{"compound": "BaAs₃", "space_group": "#14", "method": "r2SCAN+rVV10", "field gradient Vzz (Ba) [×10²¹ V/m²]": -5.41, "field gradient's asymmetry (Ba)": 0.42, "quadrupole coupling size (Ba) [MHz]": 30.9, "highest NQR line (Ba) [MHz]": 15.9}
{"compound": "TaIrSe₄", "space_group": "#8", "method": "r2SCAN+rVV10", "field gradient Vzz (Ta) [×10²¹ V/m²]": -20.3, "field gradient's asymmetry (Ta)": 0.26, "quadrupole coupling size (Ta) [MHz]": 1553, "highest NQR line (Ta) [MHz]": 330}
{"compound": "MgTi₄", "space_group": "#71", "method": "r²SCAN", "field gradient Vzz (Mg) [×10²¹ V/m²]": 1.34, "field gradient's asymmetry (Mg)": 0.08, "quadrupole coupling size (Mg) [MHz]": 6.45, "highest NQR line (Mg) [MHz]": 1.93}
{"compound": "La₆SnGe₂Te₃", "space_group": "#12", "method": "r2SCAN+rVV10", "field gradient Vzz (Sn) [×10²¹ V/m²]": -2.93, "field gradient's asymmetry (Sn)": 0.91, "field gradient Vzz (Ge) [×10²¹ V/m²]": 1.17, "field gradient's asymmetry (Ge)": 0.15, "quadrupole coupling size (Ge) [MHz]": 5.56, "highest NQR line (Ge) [MHz]": 0.925}